Q: What does PBEsol0+SOC give for LiCa2AgBr6 (space group R3, rhombohedral)?
A: The calculated minimum direct band gap is 5.165 eV.

Task: estimate the r2SCAN meta-GGA result for AuCuSn (space group Imm2).
Answer: mass density 10.85 g/cm3, mean nearest-neighbour (NN) spacing 2.700 Å, unit-cell parameter a 3.654 Å, unit-cell edge length b 4.438 Å, unit-cell parameter c 7.159 Å and mean distance d_avg of the 4 nearest atoms from the Cu site 2.719 Å

Q: What does DFT (PBEsol) give for Ti5NbC3 (space group P31m, trigonal)?
A: The formation energy per atom is -0.65 eV atom⁻¹.

Task: estimate the DFT (PBEsol) result for Cd2ZnSeTe2 (space group C222, orthorhombic).
Answer: mean density of states in a window of roughly ±0.2 eV centred on EF 0.017 states/eV per atom